{"formula": "Ba-Pd-Ga compound BaPdGa", "sg": "No. 198", "case": "(001) facet, thickness t = 10.2 Å", "xc": "PBEsol", "surface energy [J/m²]": 0.77}
{"formula": "hafnium niobium platinum germanide Hf3NbPt4Ge4", "sg": "No. 6", "xc": "PBEsol", "volume [Å³ per atom]": 16.3}
{"formula": "Sr-Ag-In compound Sr2Ag2In", "case": "(101)-oriented film, ≈9-Å-thick layer with the outermost Sr substituted by Ca, indices in the ordered crystal's lattice basis", "xc": "HSE06", "density of states within about 0.2 eV of the Fermi level [states/eV per atom]": 0.524}
{"formula": "zirconium nickel silicide Zr3Ni2Si4", "sg": "No. 12", "case": "tungsten atom occupying a zirconium lattice site (W(Zr)) (13-fold site), site fraction 1/9", "xc": "r²SCAN", "lattice constant a [Å]": 9.747, "lattice constant b [Å]": 3.869, "lattice constant c [Å]": 7.600, "mean distance from the doped site to its 13 nearest neighbours [Å]": 2.818, "change in volume per atom [%]": -1.963}
{"formula": "Ti2ZnN", "sg": "P63/mmc", "case": "Ta substituting for Ti, 1 in 16", "xc": "SOGGA11", "density of states within about 0.4 eV of the Fermi level [states/eV per atom]": 0.543}
{"formula": "K2TlGaF6", "sg": "R-3", "case": "S substituting for F, 1 in 18", "xc": "r²SCAN", "computed widest gap near the Fermi level [eV]": 3.344, "computed gap between filled and empty levels [eV]": 0.735}
{"formula": "tin oxide SnO2", "sg": "No. 164", "case": "two-dimensional (2D) nanosheet, 3 ML", "xc": "HSE06@PBE", "ionization energy [eV]": 9.55, "lab value": "SnO2 (P42/mnm): ionisation energy 7.9 eV (valence band maximum relative to vacuum)"}
{"formula": "La3As2S", "sg": "No. 164", "case": "(11-20) facet, thickness t = 12.8 Å", "xc": "PBEsol", "computed band gap [eV]": 0.00}